Calculated properties

DFT (r2SCAN) gives trigonal C5GeSi5Sn in P3m1 a volume of 13 Å³ per atom.
DFT (r2SCAN) predicts that hexagonal BaO3Pd in P63mc has a formation energy of -1.7 eV per atom.
PBEsol+D3(BJ) gives monoclinic Ba4BrCl3Se2 in Cm (on the lattice of Sr4Se2BrCl3) a calculated band gap of 2.8 eV.
DFT (LDA) gives trigonal Al2As3B in P3m1 (+1% uniaxial strain along [0001], other dimensions held) a calculated smallest direct gap of 0.479 eV.
DFT-PBEsol gives rhombohedral Pb4SSnTe4 in R-3m (+1% biaxial strain in the (10-10) plane) a lowest optical phonon at the zone centre (negative if imaginary) of 26.86 cm⁻¹.
DFT-PBEsol gives monoclinic AgAu4In in C2/m (+0.8% uniaxial strain along [001]) (remark: without LO-TO splitting) a highest zone-center phonon frequency of 158 cm⁻¹.
hybrid DFT (HSE06) predicts that orthorhombic Sr2SnO4 (distrontium stannate) in Cmce (at 5 GPa) has a lattice constant a of 5.632 Å, a lattice constant b of 12.35 Å, a lattice constant c of 5.741 Å, a density of 5.952 g/cm³, a mean distance to the nearest neighbour of 2.125 Å and a shortest distance from O to its first shell of neighbours of 2.023 Å.
DFT (r2SCAN) predicts that cubic IrPtSi in F-43m has a lattice constant a of 5.643 Å, a density of 15.35 g/cm³ and a mean distance to the nearest neighbour of 2.444 Å.
DFT-PBEsol gives orthorhombic O3Sr in Aea2 (at 10 GPa) a static dielectric constant of 9.
DFT-PBEsol predicts that trigonal HfMoN6Zr4 in P3m1 has a density of states within about 0.4 eV of the Fermi level of 0.399 states/eV per atom.
DD-r²SCANH predicts that delafossite silver aluminium oxide in R-3m has a calculated smallest direct gap of 4.606 eV.
HLE17 gives orthorhombic Ga2SeTe2 in Imm2 a hole mass (harmonic mean over directions) of 1.286 m_e.
BEEF-vdW gives orthorhombic InN3Sc2 in Immm (at 5 GPa) a volume of 12 Å³ per atom.
DFT (r2SCAN) gives trigonal GaMg2Pd3 in P-3m1 (on the lattice of Mg2Pd3Sn) a density of states within about 0.2 eV of the Fermi level of 0.392 states/eV per atom, a Drude plasma energy (mean over directions) of 7.004 eV, a Drude plasma energy (in the basal plane) of 7.097 eV, a Drude plasma energy (along c) of 6.814 eV, a resistivity times mean free path, ρλ (mean over directions) of 9.169 10⁻¹⁶ Ω m² and a resistivity times mean free path, ρλ (in the basal plane) of 8.888 10⁻¹⁶ Ω m².
hybrid DFT (HSE06) predicts that CdZn3S4 in R3m (at 3 GPa) has a volume of 20 Å³ per atom.
DFT-PBEsol predicts that hexagonal AlGaIn2O6 in P-6m2 (on the lattice of ScIn2GaO6) (remark: without LO-TO splitting) has a highest zone-center phonon frequency of 636 cm⁻¹.